Calculated properties

According to r²SCAN, La2Mn2O3S2 [I4/mmm] has a lowest q = 0 optical phonon frequency ν_opt (minus sign if imaginary) of 47.16 cm⁻¹.
At the r²SCAN level, BaCo2SbAs [I4mm] (remark: doubtful: the cells may be in different spin or electronic states, so their differences needn't come from the stated change) shows a lowest q = 0 optical phonon frequency ν_opt (minus sign if imaginary) of 88.77 cm⁻¹.
At the SevenNet-0 (machine-learned potential) level, ZnBi2ZrO6 [R3] shows a lowest q = 0 optical phonon frequency ν_opt (minus sign if imaginary) of 74.96 cm⁻¹.
According to PBEsol, BAl3Sb4 [R3m] has a lowest q = 0 optical phonon frequency ν_opt (minus sign if imaginary) of 39.12 cm⁻¹.
According to EAM (force field), Zr2Al [I4/mcm] (+3% uniaxial strain along [100]) has a lowest q = 0 optical phonon frequency ν_opt (minus sign if imaginary) of 56.82 cm⁻¹.
At the PBEsol level, CsScTe2 [R3m] shows a lowest q = 0 optical phonon frequency ν_opt (minus sign if imaginary) of 56.41 cm⁻¹, a lattice thermal conductivity at room temperature, averaged over x, y and z of 1.976 W/(m·K), a κph(300 K) perpendicular to the c axis of 2.137 W/(m·K), a κL along the c axis at room temperature of 1.655 W/(m·K) and a mean κ_lat of the monoisotopic crystal at room temperature of 1.989 W/(m·K).
According to PBEsol, L21 MnRh2Al has a lowest q = 0 optical phonon frequency ν_opt (minus sign if imaginary) of 198.6 cm⁻¹.
At the HSE06 level, Cd6SeS3Te2 [C2] (+1.2% shear strain between [100] and [010]) shows a lowest q = 0 optical phonon frequency ν_opt (minus sign if imaginary) of 39.80 cm⁻¹.
At the HSE06 level, ordered Lu3Al0.5Ga0.5N [Fm-3m] shows a lowest q = 0 optical phonon frequency ν_opt (minus sign if imaginary) of 39.14 cm⁻¹.
At the r²SCAN level, Sn2Si7C [R3m] (+0.75% biaxial strain in the (0001) plane) shows a lowest q = 0 optical phonon frequency ν_opt (minus sign if imaginary) of 53.39 cm⁻¹.
According to PET-OMAD-S (machine-learned potential), ordered SrMgSi0.5Ge0.5 [P4mm] has a lowest q = 0 optical phonon frequency ν_opt (minus sign if imaginary) of 94.81 cm⁻¹.
At the r²SCAN level, InGa3N3As [P3m1] (keeping the InAl3N3As lattice) shows a lowest q = 0 optical phonon frequency ν_opt (minus sign if imaginary) of 55.63 cm⁻¹.